Calculated properties

Within HSE, C$_{O}$–Ti$_{Hf}$ in HfO$_2$ (space group #29) (charge +1, spin 1/2, on the O site with 3 Hf at a mean 2.10 Å, about C1 symmetry, nucleus: O with 3 Hf at 2.12 to 2.22 Å and 1 Ti at 2.19 Å, 2.91 Å from the atom with the most spin) (remark: this charge is never the stable one; the electron may be partly the host's own) is found to have a local p-channel spin population (PAW-sphere projection) of 0.008 electrons.
N$_{B}$–O$_{N}$ in hexagonal BN (at the measured lattice, charge 0, spin 1/2, about Cs symmetry, nucleus: O with 2 B at 1.37 Å, part of the defect, 2.3 Å from the atom with the most spin) was studied in HSE, where its local p-channel spin population (PAW-sphere projection) equals 0.017 electrons.
Within HSE, Al$_{Y}$–H$_{i}$ in bixbyite Y$_2$O$_3$ (charge +2, spin 1/2, on the Y site with 6 O at a mean 2.28 Å, about C1 symmetry, nucleus: O with 1 Al at 1.82 Å and 3 Y at 2.38 to 2.60 Å, 2.93 Å from the atom with the most spin) is found to have a local p-channel spin population (PAW-sphere projection) of 0.033 electrons.
F$_{O}$–Si$_{Ge}$ in hexagonal GeO$_2$ (charge 0, spin 1/2, about C1 symmetry, nucleus: O with 2 Ge at 1.73 to 1.78 Å, 1.78 Å from the atom with the most spin) was studied in HSE (remark: this charge is never the stable one), where its local p-channel spin population (PAW-sphere projection) equals 0.069 electrons.